{"formula": "bare TiN(100) surface", "case": "F atom (bonded to B, and to Ti of the surface; one of 2 alike) of intact adsorbed BF3, surface coverage 0.86 nm⁻²", "xc": "PBEsol ΔSCF on r²SCAN+rVV10 geometries", "remark": "not checked against measurements", "F 1s binding energy shift relative to F bonded to B in gas-phase BF3 (work function of the adsorbate-free surface added) [eV]": -5.03}
{"formula": "AlN(0001) with 75% OH and 25% H2O on the top-layer Al sites", "xc": "HSE06 ΔSCF on r²SCAN+rVV10 geometries", "remark": "its lab check passed, but had no case like this; the slab has an unscreened polarization field; the surface is metastable, as it has a lower form", "N 1s binding energy (interior line, about 5 Å deep, referenced to the vacuum level, calibrated to one measured line) [eV]": 401.89}
{"formula": "adsorbed AlH(CH3)F on Al/Ir-terminated IrAl(110)", "xc": "detailed balance with unit sticking on optB88-vdW//rev-vdW-DF2", "remark": "the same calculation in rev-vdW-DF2 missed its lab check on binding energies; a bond is so stretched that an adsorbate may be little more than its pieces", "log10 of the desorption rate constant in s⁻¹ at 200 °C": -14.4, "log10 of the desorption rate constant in s⁻¹ at 300 °C": -8.9, "log10 of the desorption rate constant in s⁻¹ at 400 °C": -5.0}
{"formula": "neutral Na atom interacting with a neutral Mn atom in vacuum", "case": "pair energy minus the sum of the isolated-atom energies, lowest state found", "xc": "scalar-relativistic PBE0", "remark": "not checked against measurements", "two-body interaction energy at 1 Å separation [eV]": 55.51, "two-body interaction energy at 1.1 Å separation [eV]": 36.45, "two-body interaction energy at 1.2 Å separation [eV]": 24.17, "two-body interaction energy at 1.3 Å separation [eV]": 16.34, "two-body interaction energy at 1.4 Å separation [eV]": 11.23, "two-body interaction energy at 1.5 Å separation [eV]": 7.913}
{"formula": "amorphous mixed oxide of indium, gallium and zinc in the atomic proportions 4:1:1", "case": "O atom (bonded to 2 In and 1 Ga; 3.23 Å from the defect) at interstitial H (charge -1; as a hydroxyl; nearest metals In at 2.5 Å, Zn at 2.6 Å, In at 2.7 Å, In at 2.7 Å and In at 3.0 Å)", "xc": "r²SCAN", "remark": "such values missed their lab check; a learned potential made the glass; it may ionize in a larger cell; metals trap two of the electrons, and in HSE06 such forms are almost never as stable as charge +1", "oxygen-17 quadrupolar coupling C_Q [MHz]": 3.48, "asymmetry parameter of the nuclear quadrupole interaction": 0.37}
{"formula": "O interstitial defect near the interface between SiO2 and the underlying Si3N4", "case": "1.9 Å into the amorphous SiO2 from interface 1, bonded to 2 Si at charge +2, bonded to 2 Si at charge -2, Fermi level at the VBM of amorphous Si3N4, against O2 molecules", "xc": "HISS", "remark": "one site in one model; includes a wider rearrangement of the stack; the defect moves or rebonds away from this site; not converged with the cell's size; not checked against measurements", "defect formation energy in charge state +2 [eV]": -3.09, "defect formation energy in charge state +1 [eV]": -2.48}
{"formula": "SiCl2N(CH3)2_ad → SiClN(CH3)2_ad + Cl_ad on δ-Ni2Si (100) (Ni-terminated, axes b < a < c)", "xc": "harmonic transition-state theory on rev-vdW-DF2", "remark": "this method missed its lab check on barriers", "log10(k1/s⁻¹), forward step, T = 200 °C": 10.5, "log10(k1/s⁻¹), forward step, T = 300 °C": 10.8, "log10(k1/s⁻¹), forward step, T = 400 °C": 11.1, "log10 of the reverse rate constant in s⁻¹ at 300 °C, per site at unit coverages": 9.0}
{"formula": "single-layer GeSe with the SnS-type structure", "case": "ε_biaxial = -1%, homogeneous +P to −P switching, clamped cell", "xc": "PBEsol", "remark": "not checked against measurements", "activation barrier for polarization switching [meV per 4-atom cell]": 16.68}
{"formula": "fluorinated monoclinic HfO2(-111) with 18.3 × 10¹⁴ F atoms/cm²", "case": "one impact of a neutral 5 eV Cl atom, target at 0 K, bombarded at normal incidence, line of incidence 1.14 Å from F (1.0 Å above the surface) and 1.30 Å from Hf (0.5 Å deep), depth zero at the highest host atom, negative on the vacuum side", "xc": "r²SCAN molecular dynamics", "remark": "the total energy wasn't well conserved; one trajectory, not a mean", "potential energy change at 1.3 fs [eV]": -0.05, "potential energy change at 13.3 fs [eV]": -0.06, "potential energy change at 25.4 fs [eV]": 0.31, "potential energy change at 36.8 fs [eV]": 1.43, "potential energy change at 39 fs [eV]": 1.49, "potential energy change at 60.8 fs [eV]": 2.23}
{"formula": "SiF2I* → SiF2* + I* on the Si-terminated TaSi2(10-12) surface", "xc": "harmonic transition-state theory on optB88-vdW//rev-vdW-DF2", "remark": "the same calculation in rev-vdW-DF2 missed its lab check on barriers; the surface itself rearranges", "log10 of the reverse rate constant in s⁻¹ at 300 °C, per site at unit coverages": 9.0}
{"formula": "AlN (wurtzite), Ca content 16.7% and Zr content 16.7% of cation sites", "case": "(0001) epitaxial film, +2% biaxial strain, alloy modeled by one Al32Ca8Zr8N48 SQS", "xc": "r²SCAN", "remark": "not checked against measurements", "basal-plane static dielectric constant at fixed strain": 10.60, "static dielectric constant parallel to c at constant strain, ε∥^S": 14.16}
{"formula": "amorphous mixed oxide of indium, gallium and zinc in the atomic proportions 1:3:2", "case": "O atom (bonded to 3 Ga; 3.85 Å from the defect) at interstitial H (charge +1; as a hydroxyl; nearest metals Ga at 2.5 Å, In at 2.6 Å, Zn at 2.7 Å, Ga at 2.9 Å and Ga at 3.3 Å)", "xc": "r²SCAN", "remark": "such values missed their lab check; a learned potential made the glass", "oxygen-17 quadrupolar coupling C_Q [MHz]": 5.76, "asymmetry parameter of the nuclear quadrupole interaction": 0.08}
{"formula": "amorphous In-Ga-O with In:Ga = 3:1", "case": "O atom (bonded to 3 In and 1 Ga at 1.89 to 2.36 Å), quenched sample no. 2, free of defects", "xc": "HSE06 on r²SCAN geometries", "remark": "such values missed their lab check; a learned potential made the glass", "oxygen-17 quadrupolar coupling C_Q [MHz]": -2.56}
{"formula": "AlNi", "sg": "Pm-3m, No. 221", "case": "glide by [001] on the (110) slip plane", "xc": "r²SCAN", "remark": "not checked against measurements", "unstable stacking fault energy γ_usf with in-plane relaxation also allowed [mJ/m²]": 804, "u_max/u_slip on the γ-line, relaxed both normal to the plane and sideways": 0.3}
{"formula": "bare ruthenium (0001) substrate", "case": "band of the symmetric C-H stretch of CH3 bonded to Si (one mode per cell) at the reacting site before the step Cl* + SiMe3* → SiMe3Cl (earlier: SiMe3Cl dissociates at its bond to Cl), 1.0 nm² supercell", "xc": "PBEsol", "bond length averaged over the stretching bonds [Å]": 1.104}
{"formula": "monoclinic ZrO2", "sg": "P21/c", "case": "Te on O's site, on the O site with 4 Zr neighbours at a mean 2.21 Å, net spin 1 μB at charge +5 and 0 μB at charge +4, in a metastable form at charge +4", "xc": "HISS", "remark": "it has rearranged away from the named sites; one charge is never the lowest (negative U); an unsure charge correction; such values missed their lab check", "vertical emission energy for radiative electron capture at charge state +5 [eV]": 3.37, "vertical optical ionization energy, electron to the conduction band, initial charge state +4 [eV]": 5.38}